{"compound": "adsorbed Mo monomer on Cu(111) stretched biaxially by 1.5%", "method": "transition-state theory on r2SCAN+rVV10", "remark": "not checked against measurements; only a scale, as the barrier is under 3 kT", "jump rate per path along the easiest diffusion direction at 25 °C [s⁻¹]": 4.9e+11, "jump rate per path along the easiest diffusion direction at 100 °C [s⁻¹]": 5.9e+11, "jump rate per path along the easiest diffusion direction at 250 °C [s⁻¹]": 7.3e+11, "jump rate per path along the easiest diffusion direction at 400 °C [s⁻¹]": 8.2e+11}
{"compound": "a single Ru adatom on two layers of pseudomorphic Pd on Ru(0001)", "method": "transition-state theory on r2SCAN+rVV10", "remark": "not checked against measurements; the added element's arrangement is assumed; only a scale, as the barrier is under 3 kT", "jump rate per path along the easiest diffusion direction at 100 °C [s⁻¹]": 1.6e+11, "jump rate per path along the easiest diffusion direction at 250 °C [s⁻¹]": 3.4e+11, "jump rate per path along the easiest diffusion direction at 400 °C [s⁻¹]": 5.1e+11}